crystal & symmetry & case & method & remark & result & experiment \\
\hline
YCo₂Sb₂ & I4/mmm & - & PBEsol & - & volume 18.7 Å³ per atom & - \\
MgZnPb2P4O16 & C2/m & - & WC & - & calculated band gap 1.04 eV & - \\
NaMnPO₅ & P1̄ & shear strain of +4.5% between the [001] and [010] directions & HSE06 & - & net magnetic moment 0.00 μB per atom & - \\
VNi₆Si & P4/mmm & - & PBEsol & - & formation energy -0.37 eV per atom & - \\
MoMn₃B₄ & Pm & - & PET-OMat-S (machine-learned potential) & without LO-TO splitting & highest zone-center phonon frequency 751 cm⁻¹ & - \\
BaEu₂Cu₆Al₃ & C2/m & - & TM & - & net magnetic moment 1.18 μB per atom & - \\
TaV2Ge2 & P4/mbm & +2% uniaxial strain along [100] & r²SCAN & - & density of states within about 0.2 eV of the Fermi level 0.662 states/eV per atom; energy relative to the unstrained cell -1.985 meV/atom; uniaxial stress, positive in tension 0.925 GPa & - \\
Ti & P6/mmm & +1.2% shear strain between [11-20] and [1-100] & r²SCAN & - & calculated band gap 0.00 eV & unstrained Ti (hexagonal): band gap = 0 eV (a metal, no gap) \\
SnZr₂Se₃Te₂S & Cm & - & r2SCAN+D3(BJ) & - & formation energy -1.05 eV per atom & - \\
CBr₂Se₄ & Pna2₁ & uniaxially strained by -0.75% along [010] & rVV10 & doubtful: it relaxed to a cell whose proportions differ from the given one's by over 8% & mean electron effective mass 0.45 electron masses & - \\
BaCu₃O₄ & Cmmm & -2.25% strain along the [100] axis, no transverse cell relaxation & r²SCAN & doubtful: the run may have ended in a false, metastable or unconverged electronic or spin state & net magnetic moment 0.00 μB per atom & - \\
Bi₃AlO₆ & R3 & P = 9 GPa & r²SCAN & - & mean electron effective mass 1.04 electron masses & - \\
Ga₄AlN₂As₃ & R3m & - & LDA & - & density of states within about 0.2 eV of the Fermi level 0.066 states/eV per atom & - \\
ZrRu₂N & P4/nmm & at the lattice parameters of ZrNb₂N & r²SCAN & - & net magnetic moment 0.36 μB per atom & - \\
Y₅Cu₄Ga & P4/mmm & uniaxially strained by +2.4% along [001] & r²SCAN & - & density of states within about 0.2 eV of the Fermi level 0.601 states/eV per atom; uniaxial stress, positive in tension 2.378 GPa & - \\
Pt₈Pb & I4/mmm & - & SevenNet-l3i5 (machine-learned potential) & - & bulk modulus 195 GPa & - \\
Cu2SiTe3 & Cm & Imm2 order & r²SCAN & - & density 5.720 g/cm³; mean distance to the nearest neighbour 2.537 Å & Cu2SiTe3 (phase not stated): density = 5.47 g/cm³ \\
InGa7Se7S & P3m1 & at 3 GPa & r2SCAN+D3(BJ) & - & lattice constant a 3.704 Å; lattice constant c 30.84 Å; density 5.384 g/cm³; mean distance to the nearest neighbour 2.430 Å; shortest distance from Ga to its first shell of neighbours 2.356 Å; longest distance from Ga to its first shell of neighbours 2.573 Å & - \\
Li₂GeCl₄ & I4/mmm & at the lattice parameters of Li₂GeBr₄ & BEEF-vdW & - & hole mass (harmonic mean over directions) 0.432 m_e & - \\
B2Al2NP3 & P3m1 & -0.5% uniaxial strain along [11-20] & r²SCAN & - & density of states within about 0.2 eV of the Fermi level 0.049 states/eV per atom; energy relative to the unstrained cell 0.316 meV/atom; uniaxial stress, positive in tension -1.266 GPa & - \\
CdSbAs & P3m1 & - & MS0 & doubtful & mean Fermi velocity 8.857 10⁵ m/s & - \\
La₂Si₂O₇ & Fd3̄m & - & optPBE-vdW & doubtful & hole mass (harmonic mean over directions) 0.836 m_e & - \\
Co₅Pd & P4/mmm & - & LDA & - & net magnetic moment 1.40 μB per atom & - \\
AuInO₂ & R3̄m & - & LDA & - & density of states within about 0.2 eV of the Fermi level 0.147 states/eV per atom & - \\